DFT results

With HSE06, we obtain for a neutral Y vacancy in Ca5Mg4Y [P4/mmm] (40-atom cell, from the pure elements) (remark: doubtful: it includes the strain energy of another functional's geometry) a formation energy of 0.83 eV.
With AM05, we obtain for neutral antisite Ti on the Mg sublattice (site 1 of 2) in Mg4N8Ta3Ti [R-3m] (32-atom cell, from the pure elements) (remark: doubtful: it includes the strain energy of another functional's geometry) a formation energy of -1.30 eV.
With PBEsol, we obtain for neutral interstitial Rb in BrClRbTl [P4/mmm] (32-atom cell, from the pure elements) a formation energy of 0.39 eV.
Calculations on neutral antisite Te on the Se sublattice (next to 1 Pd, 2 Pt and 1 Te) in PdPtSe2Te2 [Pc] (24-atom cell, from the pure elements) with PBEsol yield a formation energy of 0.03 eV.
With PET-OMat-S (machine-learned potential), we obtain for neutral antisite Cu on the Zr sublattice in Co2Cu3Zr3 [P31m] (24-atom cell, from the pure elements) a formation energy of 1.70 eV.
With PET-OMAD-S (machine-learned potential), we obtain for neutral antisite Ga on the Al sublattice in Al2GaZr [I4/mmm] (36-atom cell, from the pure elements) a formation energy of -0.09 eV.
Calculations on a neutral H interstitial in Ca2PdAu [P4/mmm] (32-atom cell, from the pure elements) with optB88-vdW (remark: doubtful: it includes the strain energy of another functional's geometry) yield a formation energy of -0.22 eV.
With LDA, we obtain for a neutral vacant Ge site (site 1 of 10) in Ge5Si2 [R3m] (42-atom cell, Si-rich) (remark: doubtful: it includes the strain energy of another functional's geometry) a formation energy of 2.80 eV.
Calculations on a neutral vacant Mo site in BiMo6Se8 [R-3] (30-atom cell, from the pure elements) with HSE06 (remark: doubtful: it includes the strain energy of another functional's geometry) yield a formation energy of 2.17 eV.
With HSE06, we obtain for neutral antisite Si on the Ni sublattice (next to 1 Si and 7 V) in CoNi2Si3V3 [P3m1] (36-atom cell, from the pure elements) (remark: doubtful: it includes the strain energy of another functional's geometry) a formation energy of -1.45 eV.
With r2SCAN, we obtain for a neutral vacant Lu site (site 2 of 2) in Lu2NbO8Ta [P2] (24-atom cell, from the pure elements) a formation energy of 15.22 eV.
With r2SCAN, we obtain for a neutral Mg-on-Sn antisite in MgLa9Sn2 [P4/mmm] (24-atom cell, from the pure elements) a formation energy of 2.01 eV.
With SevenNet-0 (machine-learned potential), we obtain for neutral antisite Si on the Sn sublattice in C4GeSi4Sn [I-4] (40-atom cell, from the pure elements) a formation energy of -1.11 eV.
With r²SCAN+SOC, we obtain for a neutral vacant Pd site in Au2PdZn2 [R-3m] (35-atom cell, from the pure elements) (remark: doubtful: it includes the strain energy of another functional's geometry) a formation energy of 1.12 eV.
Calculations on a neutral vacant Sn site (next to 3 Ge and 1 Si) in GeSi9Sn2 [P3m1] (48-atom cell, from the pure elements) with LDA (remark: doubtful: it includes the strain energy of another functional's geometry) yield a formation energy of 1.50 eV.
Calculations on a neutral vacant Ti site (6-fold site) in Co6Ti7 [R-3m] (52-atom cell, Co-rich) with HSE06 (remark: doubtful: it includes the strain energy of another functional's geometry) yield a formation energy of 2.59 eV.
With PBEsol, we obtain for a neutral vacant O site in La3OZr [Pm-3m] (40-atom cell, from the pure elements) a formation energy of 6.82 eV.
With HSE06, we obtain for neutral antisite Rh on the Hf sublattice in HfNiRhSn [F-43m] (32-atom cell, from the pure elements) (remark: doubtful: it includes the strain energy of another functional's geometry) a formation energy of 2.03 eV.
With r2SCAN, we obtain for a neutral Mo vacancy (site 4 of 4) in Mo4S7Te [P3m1] (36-atom cell, from the pure elements) (remark: doubtful: it includes the strain energy of another functional's geometry) a formation energy of 3.83 eV.
Calculations on neutral antisite Co on the Sc sublattice in BCo6Sc2 [Fm-3m] (36-atom cell, from the pure elements) with r²SCAN+rVV10 (remark: doubtful: the cells may be in different spin or electronic states, so their differences needn't come from the stated change) yield a formation energy of -1.06 eV.
Calculations on a neutral Na interstitial in KNa2Ag3P2 [R-3m] (32-atom cell, from the pure elements) with PBEsol yield a formation energy of 0.99 eV.
With PBEsol, we obtain for a neutral vacant Te site (site 5 of 7) in CdTe7Zn6 [R3m] (42-atom cell, from the pure elements) a formation energy of 3.03 eV.
Calculations on a neutral vacant W site (next to 6 Se) in Se2Te4W3 [P-6m2] (36-atom cell, from the pure elements) with MACE-MPA-0 (machine-learned potential) (remark: doubtful: it includes the strain energy of another functional's geometry) yield a formation energy of 2.44 eV.
With optB88-vdW, we obtain for a neutral vacant Nb site in Nb2Si2V [P4/mbm] (30-atom cell, from the pure elements) (remark: doubtful: it includes the strain energy of another functional's geometry) a formation energy of 2.24 eV.